According to GGA-PBEsol, triclinic ClI3RbSTa [P1] has a ΘD (elastic) of 113.2 K.

According to MS1, hexagonal C2N2Nb3Ta [P-6m2] has a volume of 10.8 Å³ per atom.

According to HSE06, trigonal GeS2 [P3121] ((0001) biaxial strain, ε = -0.75%) has an out-of-plane strain ε⊥ for the (0001) orientation of 0.208 %.

At the Stillinger-Weber (force field) level, ZnHg3S2Te2 [R3m] shows a volume of 27.8 Å³ per atom.

According to GGA-PBEsol, orthorhombic Hg2SeTe2Zn [Imm2] (uniaxial strain ε = -3.6% along [100]) has a strain energy of 5.979 meV atom⁻¹ and a uniaxial stress σ (positive in tension) of -1.768 GPa.

At the GGA-PBEsol level, tetragonal InTi2W [P4/mmm] (uniaxial strain ε = +1% along [110]) shows a volume of 17.0 Å³ per atom.

According to r²SCAN, tetragonal Hg3SeTe2 [I-4m2] (uniaxial strain ε = -2.25% along [100]) has a lowest ω_opt(Γ) (< 0 if imaginary) of 13.23 cm-1.

At the HSE06 level, tetragonal Ge2NiZr [P4/nmm] shows a bulk modulus of 127 GPa.

According to GGA-PBEsol, monoclinic ordered Ge0.75Sn0.25 [C2/m] has a volume of 25.7 Å³ per atom.

At the HISS level, Cs2AuH5 [I4mm] shows a calculated minimum direct band gap of 2.592 eV.

At the optB88-vdW level, tetragonal AgAu3Bi2 [I4/mmm] shows a density of states within about 0.2 eV of the Fermi energy of 0.443 states/eV per atom.

According to r²SCAN, Ti3Ru2Ga [P4/mmm] (on the lattice of Ti3Fe2Ga) (remark: without LO-TO splitting) has a highest optical phonon frequency at Γ of 357 cm-1.

According to LDA, monoclinic Hf2S2Se4Zr [C2] has a mh* (harmonic average over directions) of 0.553 mₑ.

According to DD-r²SCANH, Ba2HfZrO6 [Fm-3m] (at 20 GPa) has a calculated minimum direct band gap of 5.904 eV.

At the PET-OMat-S (machine-learned potential) level, Cu4SnGeS6 [Cm] (+3% biaxial strain in the (100) plane) (remark: without LO-TO splitting) shows a highest optical phonon frequency at Γ of 325 cm-1.

At the MACE-MPA-0 (machine-learned potential) level, cubic FePd7 [Fm-3m] shows a volume of 15.2 Å³ per atom.

According to HSE06, GePtS3Se [C2/m] (remark: doubtful: it includes the strain energy of another functional's geometry) has a formation energy per atom of -0.38 eV/atom.

At the HSE06 level, orthorhombic Ag8CuNi [Cmmm] shows a density of states within about 0.4 eV of the Fermi energy of 0.252 states/eV per atom and a mixing energy relative to Ag4Cu and Ag4Ni in the I4/mmm structure of -6.922 meV atom⁻¹.

At the GGA-PBEsol level, Zr2IrCo3 [R-3m] (remark: without LO-TO splitting) shows a highest optical phonon frequency at Γ of 305 cm-1.

According to BEEF-vdW, trigonal PbSe3TeZn3 [P3m1] has a C44 of -41.76 GPa.

According to r²SCAN, Mn2P [I4/mcm] has a lowest ω_opt(Γ) (< 0 if imaginary) of 172.7 cm-1.

According to GGA-PBEsol, AgPbTeF [P4/nmm] (at 6 GPa) has a static dielectric constant ε0 of 37.4.

According to MACE-MPA-0 (machine-learned potential), rhombohedral CGeSc2 [R3m] has a formation energy per atom of -0.64 eV/atom.

According to SCAN, rhombohedral KRuSe2 [R3m] (remark: doubtful: it includes the strain energy of another functional's geometry) has a formation energy per atom of -0.60 eV/atom.

At the PET-OMat-S (machine-learned potential) level, tetragonal IrPt2Ti [P4/mmm] shows a modulus of rigidity (Hill average) of 139.8 GPa, an E_VRH of 354.0 GPa, a C11 of 380.4 GPa, a C12 of 184.4 GPa, a C13 of 186.7 GPa and a C33 of 387.3 GPa.

According to r²SCANh, TaNbAsP [Cm] has a mixing energy relative to Nb2AsP and Ta2AsP in the Cm structure of 0.426 meV atom⁻¹.

According to MGGAC, rhombohedral Cs3SbTe3 [R3m] has a calculated minimum direct band gap of 1.907 eV.

According to HISS, tetragonal AlMnV [I4mm] has a lowest ω_opt(Γ) (< 0 if imaginary) of 281.2 cm-1.

According to MACE-MPA-0 (machine-learned potential), trigonal Ca2HgO6Zn3 [P3m1] has a bulk modulus of 90 GPa.

At the SevenNet-l3i5 (machine-learned potential) level, rhombohedral Ge2Mg3O8Zn [R-3m] shows a bulk modulus of 159 GPa.

According to TASK, tetragonal InNaO4Si [I-4] (remark: doubtful) has a mh* (harmonic average over directions) of 5.685 mₑ.

According to SevenNet-l3i5 (machine-learned potential), monoclinic AlAsBGa2N3 [Pm] has a formation energy per atom of -0.46 eV/atom.